First-principles data

Crystal & Symmetry & Functional & Remark & Result \\
\hline
TiMnPt$_{6}$ & P6$_{3}$/mmc & r2SCAN & - & enthalpy of formation -0.70 eV atom⁻¹ \\
Ca$_{8}$Pt$_{2}$In & C2/m & r2SCAN & - & elastic stiffness C11 60.2 GPa; elastic stiffness C12 19.5 GPa; elastic stiffness C13 21.5 GPa; elastic stiffness C22 71.1 GPa; elastic stiffness C23 16.6 GPa; elastic stiffness C33 52.5 GPa \\
Sr$_{4}$GaAs$_{4}$ & P4$_{2}$/nmc & r²SCAN+rVV10 & metallic, and in good metals electrons carry most of the heat & Pugh's ductility index (B/G) 1.96; compressional wave velocity 4.14 km s⁻¹; transverse sound velocity 2.28 km s⁻¹; average elastic wave velocity v$_{m}$ 2.54 km s⁻¹; Θ$_{D}$ 246 K; lower limit of lattice thermal conductivity 0.51 W/(m K) \\
SrTiF$_{5}$ & P2$_{1}$/c & HSE06 & - & computed min. direct gap 3.31 eV \\
Y6VO12 & R-3 & r2SCAN & - & number of electrons in occupied 4d states per Y atom 1.2; Y 4d-band center vs. E$_{F}$ (occupied states) -2.40 eV; number of electrons in occupied 3d states per V atom 2.8; V 3d-band center vs. E$_{F}$ (occupied states) -3.47 eV; number of electrons in occupied 2p states per O atom 4.9; O 2p-band center vs. E$_{F}$ (occupied states) -1.82 eV \\
Sc4GeTe2Se & P2/m & r2SCAN & - & interband contribution to ε$_{2}$ at 3 eV 7.9; interband contribution to ε$_{2}$ at 5 eV 7.8 \\
CuVO$_{3}$ & Im$\bar{3}$ & r2SCAN & - & fractional change in magnetic moment per fractional change in volume 2.18; bulk modulus 242 GPa \\
Cs3Pu2ZrS6 & C2/m & r²SCAN+rVV10 & - & enthalpy of formation -1.88 eV atom⁻¹ \\
ReAl$_{12}$ & Im$\bar{3}$ & r2SCAN & - & bulk elastic modulus 105 GPa \\
CsMo2O3(PO4)2 & P21/c & HSE06 & - & magnitude of the largest Mo magnetic moment within atomic spheres 0.42 μ_B \\
Ta2RuSi2 & P4/mbm & HSE06 & - & computed band gap E$_{g}$ 0.00 eV \\
Sr$_{2}$MgPt$_{3}$As$_{4}$ & P$\bar{4}$m2 & r2SCAN & - & number of electrons in occupied 5d states per Pt atom 9.0; Pt 5d-band center vs. E$_{F}$ (occupied states) -3.65 eV; number of electrons in occupied 4s states per As atom 1.8; As 4s-band center vs. E$_{F}$ (occupied states) -11.50 eV; number of electrons in occupied 4p states per As atom 4.0; As 4p-band center vs. E$_{F}$ (occupied states) -3.87 eV \\
Sr$_{2}$Au$_{3}$Al & Pmm2 & r2SCAN & - & mean Bader effective charge Q$_{B}$ of Sr 1.43 e; mean Bader effective charge Q$_{B}$ of Au -1.32 e; mean Bader effective charge Q$_{B}$ of Al 1.11 e \\
Cu$_{2}$SiSe$_{3}$ & Cc & r²SCAN shifted to the HSE06 gap & - & refractive index at 589 nm for light polarized at 44° to a 3.26; refractive index n along [010] at λ = 589 nm 3.55; index of refraction at 589 nm for light polarized 26° from the c-axis 3.64 \\
BaPd$_{2}$Zn$_{3}$ & Cmcm & r2SCAN & - & bulk elastic modulus 76 GPa \\
Sc$_{2}$CrIr$_{5}$B$_{2}$ & P4/mbm & r2SCAN & - & total DOS at the Fermi energy calculated with SOC 0.20 per eV per atom; atomization energy per atom with SOC 6.36 eV atom⁻¹ \\